DFT results

DFT-HSE06 predicts that the (100) surface plane of TaRuCu2 in I4/mmm (7.3 Å thick) (remark: doubtful: it includes the strain energy of another functional's geometry) has an E_surf of 2.4 J/m2.
DFT-PBEsol predicts that zinc-site copper (next to 4 Co and 8 Zn) in MnCoZn2 in P4mm (1 of 16 replaced) (remark: doubtful: it relaxed to a cell whose proportions differ from the given one's by over 8%) has a density of states N(E) averaged over approximately EF ± 0.4 eV of 0.585 states/eV per atom, a M_tot per cell of 0.047 Bohr magnetons and a maximum site-projected spin moment of 1.892 Bohr magnetons.
DFT-PBEsol gives the (100) surface of NbMoO4 in I-4m2 (7.9 Å film) a workfunction of 3.8 eV.
DFT-HSE06 predicts that the (110) surface plane of BaMg3 in Fm-3m (16.5 Å thick) has a density of states N(E) averaged over approximately EF ± 0.2 eV of 0.634 states/eV per atom.